{"formula": "TiGeO4", "sg": "I-4m2", "case": "-3% biaxial strain in the (001) plane", "xc": "PET-OMat-S (machine-learned potential)", "energy relative to the unstrained cell [meV/atom]": 17.40, "mean in-plane stress, positive in tension [GPa]": -8.490}